According to DFT-PBEsol, ZrGeSb (space group P4/nmm) (partner: Mg(0001), face: (0 0 1)) has an interfacial work of adhesion W_a to (0001)-oriented magnesium, computed with the PBEsol functional of 1.58 J/m^2, a wetting ratio with the magnesium (0001) surface calculated using the PBEsol functional of 1.26 and an interface energy with Mg(0001) (PBEsol) of 0.04 J/m^2.